Computed values

Q: What does HSE06 give for K on Al's site in AlSb (F-43m) (remark: this charge state isn't settled)?
A: The K–Sb nearest-neighbour bond length for charge +1 is 3.15 angstrom and the off-centre displacement of the K atom at charge +1 is 1.43 angstrom.